DFT results

r2SCAN+rVV10 gives Sn₃Sb₂Te₆ (space group R3̄m) a crystallographic density Dx of 6.31 g/cm^3, a crystal binding energy relative to isolated atoms of 2.99 eV atom⁻¹ and a DOS at EF of 0.042 per eV per atom.

r²SCAN gives SrRu2Si (space group Pmma) a crystallographic density Dx of 6.51 g/cm^3, an energy relative to the most stable decomposition products of 366 meV per atom, a crystal binding energy relative to isolated atoms of 4.89 eV atom⁻¹ and a DOS at EF of 0.76 per eV per atom.

r²SCAN predicts that ScNi₂SiB₂ (space group Cmmm) has a crystallographic density Dx of 5.58 g/cm^3, an energy relative to the most stable decomposition products of 275 meV per atom, a crystal binding energy relative to isolated atoms of 5.49 eV atom⁻¹ and a DOS at EF of 0.48 per eV per atom.

r2SCAN+rVV10 gives CuTa₂Se₅ (space group Cmcm) (no spin) a crystallographic density Dx of 7.55 g/cm^3, a crystal binding energy relative to isolated atoms of 5.03 eV atom⁻¹ and a DOS at EF of 0.469 per eV per atom.